At the ωB97X-D3(BJ) level, gaseous NEtMe (name: ethylmethylaminyl radical) shows a Hirshfeld spin population on the CH2 group of 0.12 and a Hirshfeld spin population on the N atom of 0.75.